1. LaPtGe (space group I4<sub>1</sub>md, no. 109), r2SCAN-optimized geometry: HSE product of bulk resistivity and electron mean free path for current along a, with constant mean free path 19.8 ×10⁻¹⁶ Ω m², c-axis ρ₀λ figure of merit in the constant-mean-free-path approximation 27.6 ×10⁻¹⁶ Ω m², ratio λ/⟨σ⟩ of mean free path to direction-averaged conductivity (constant λ) 21.9 ×10⁻¹⁶ Ω m²
2. gaseous [(LiBr)2]⁺, doublet, cation of: lithium bromide dimer: ωB97X-D3(BJ) harmonic wave number ν̃ of vibration 1 of 6 in order of increasing energy 69 1/cm, harmonic wave number ν̃ of vibration 2 of 6 in order of increasing energy 169 1/cm, harmonic wave number ν̃ of vibration 3 of 6 in order of increasing energy 252 1/cm, harmonic wave number ν̃ of vibration 4 of 6 in order of increasing energy 268 1/cm, harmonic wave number ν̃ of vibration 5 of 6 in order of increasing energy 379 1/cm, harmonic wave number ν̃ of vibration 6 of 6 in order of increasing energy 395 1/cm
3. pristine Co(0001), C atom (bonded to 3 H and C) of intact adsorbed EtSH, areal coverage of 1.19 per square nanometer: r²SCAN ΔSCF on r²SCAN+rVV10 geometries (remark: not checked against measurements; at best metastable, as a reacted form is lower; the hole is probably overscreened in this small cell) core-level C 1s binding-energy shift (relative to C bonded to 3 H and C in gaseous EtSH, after adding the adsorbate-free surface's work function) -0.51 eV, final-state (screening) part of the C 1s shift (relative to C bonded to 3 H and C in gaseous EtSH, after adding the adsorbate-free surface's work function) -1.88 eV
4. one Ga atom on free-standing monolayer 1H-NbS2 with one S vacancy in the upper face: r²SCAN+rVV10 on rev-vdW-DF2 geometries (remark: not checked against measurements; noisy, as this method makes the sheet falsely magnetic) through-sheet diffusion barrier from above, starting at the landing site 2.96 eV, through-sheet diffusion barrier from below, starting at the landing site 3.28 eV
5. one Cr atom on a substrate-free 1T-PtS<sub>2</sub> single layer with an isolated S vacancy in the upper atomic plane of S: HSE06+rVV10 on r²SCAN+rVV10 geometries (remark: not checked against measurements; from below, a trap on the path costs more to leave; assumes that the spin changes freely) through-sheet diffusion barrier from above, starting at the landing site 2.49 eV, through-sheet diffusion barrier from below, starting at the landing site 2.25 eV
6. CCCHCO* fragmentation step giving CHCO* + C2* on an Mo(110) slab: rev-vdW-DF2 (remark: this method missed its lab check) forward activation barrier from the adsorbed reactant 0.77 eV
7. bare W(110) surface, reaction HfCl4 → HfCl3* + Cl* at a full inhibitor layer of butanoic acid (bound by nPrCOOH → C4H7O* + O* + ½ H2; 4.0 per nm²), lateral cell area 1.48 nm², under 10 Pa of gas: transition-state theory on optB88-vdW//r²SCAN+rVV10 (remark: not checked against measurements; a lower path may exist; from a constrained structure, not a true saddle; the inhibitors move aside, over an unknown barrier; the product can fall back, so it assumes a further step that takes 1 s; the top may be a constrained point on the way into the layer; with estimated vibrations) log10(r<sub>net</sub> / s⁻¹) per site at 150 °C, competing reactions neglected -4.1, log10(r<sub>net</sub> / s⁻¹) per site at 250 °C, competing reactions neglected -6.0, log10(r<sub>net</sub> / s⁻¹) per site at 350 °C, competing reactions neglected -7.2
8. bare, unpassivated amorphous InGaZnO<sub>4</sub>, surface Zn atom (bonded to 3 O, and to Cl of the adsorbate; 1.7 Å below the adsorbate-free surface's top heavy atom) beside intact adsorbed AlCl3, areal coverage of 0.86 per square nanometer: r²SCAN+rVV10 (remark: one small patch, and a learned potential made the glass) shortest Zn-O bond distance 1.91 Å, maximum bond distance r<sub>max</sub>(Zn–O) 2.05 Å, length of the Zn-Cl bond to the adsorbed species 2.24 Å
9. gas-phase reaction Ir(C5Me5)(CO)2 + NH3 → Ir(NH2)(CO)2 + C5Me5H: transition-state theory on CCSD(T)//PBE0-D3(BJ) (remark: not checked against measurements; the saddle lies below the separated products; the barrier from the reactants' complex may be much higher) log10(k<sub>obs</sub>/s⁻¹) under pseudo-first-order conditions, 100 Pa co-reactant, 200 °C -13.7, log10(k<sub>obs</sub>/s⁻¹) under pseudo-first-order conditions, 100 Pa co-reactant, 300 °C -11.0, log10(k<sub>obs</sub>/s⁻¹) under pseudo-first-order conditions, 100 Pa co-reactant, 400 °C -9.1
10. GaN (gallium nitride), hydrogen interstitial defect, charge 0, spin 1/2, about C3v symmetry, nucleus: N with 4 Ga at 1.94 to 1.96 Å, 2.43 Å from the atom with the most spin, mean of 3 alike: PBEsol on HSE06 geometries (remark: this charge is never the stable one) isotropic ¹⁴N hfcc 10.3 MHz, ¹⁴N dipolar HFCC A<sub>dip</sub> (A∥ = A<sub>iso</sub> + 2A_dip) 2.35 MHz, ¹⁴N quadrupole coupling constant e²qQ/h -0.07 MHz, N↑ − N↓ in the atom's Voronoi cell 0.044 electrons
11. amorphous Al<sub>2</sub>O<sub>3</sub> with 7.2 OH/nm², reaction O-[C4H12NSi]* + MoCp2H2 → O-MoH(C5H5)2* + [C4H12NSi]H (MoCp2H2 = bis(cyclopentadienyl)dihydridomolybdenum) at a full inhibitor layer of bis(dimethylamino)dimethylsilane (bound by SiMe2(NMe2)2 + H* → SiC4H12N* + C2H7N; 1.8 per nm²), less one molecule per cell,, lateral cell area 1.11 nm², under 10 Pa of gas: transition-state theory on ωB97M-V//r²SCAN+rVV10 (remark: not checked against measurements; from a constrained structure, not a true saddle; one patch of a glass that a learned potential made; the slab has a lower form; with estimated vibrations) decadic logarithm of the rate coefficient in s⁻¹ for reaction out of the adsorbed state at 250 °C -21.0
12. MoS<sub>2</sub> (4 layers, stacking order AbA BcB CaC AcA), stacking listed bottom to top, anions in uppercase: HSE06-D3(BJ) on r²SCAN+rVV10 geometries (remark: not checked against measurements) dipole potential step (upper vacuum relative to lower vacuum) -102.6 mV, P_2D (out of plane, positive upward) -0.908 pC/m
13. gaseous NbMe3, name: trimethylniobium: ωB97M-V//ωB97X-D3(BJ) (remark: the singlet is spin-contaminated, so the true gap may differ much) electronic energy of the singlet state with respect to the triplet state 0.16 eV
14. an O vacancy with added N near the interface of amorphous SiO2 on amorphous InGaZnO4 (model 2), 0.5 Å into the amorphous InGaZnO4 from interface 1: TASK (remark: one site in one model; a metastable level in HSE06; the glass itself may hold the carrier; includes a wider rearrangement of the stack; the same calculation in HSE06 missed its lab check) (+2/+1) charge transition level above the VBM of amorphous InGaZnO<sub>4</sub> 0.57 eV
15. Ru in place of one Mo atom 3.1 Å below the Si-terminated tetragonal MoSi2(112) surface: BEEF-vdW on rescaled rev-vdW-DF2 geometries (remark: the same calculation in rev-vdW-DF2 missed its lab check on pure metals) E<sub>sub</sub> (Ru replacing Mo, solid Ru and Mo as references) -0.10 eV, seg. energy (ref. like site at depth 5.0 Å, negative favors this site) -0.14 eV
16. amorphous indium gallium zinc oxide with an atomic ratio of In:Ga:Zn = 1:4:1, O atom (neighbours Ga at 1.82 Å (which has 4 O), Ga at 1.85 Å (4 O), Zn at 1.90 Å (3 O); 2.76 Å from the defect) at an O vacancy holding two H (charge +1; as H2; the missing O was bonded to 1 In and 2 Ga; nearest metals Ga at 2.1 Å, In at 2.5 Å, Ga at 2.6 Å, Ga at 2.9 Å and Ga at 3.4 Å): LAK on r²SCAN geometries (remark: not checked against measurements; a learned potential made the glass; this form is never the stable one in HSE06) oxygen-17 isotropic hyperfine coupling (HFC) -30.7 MHz, principal value of A(¹⁷O) with the smallest magnitude -21.7 MHz, principal ¹⁷O hyperfine coupling constant of intermediate magnitude -22.0 MHz, ¹⁷O hyperfine principal value (largest in magnitude) -48.6 MHz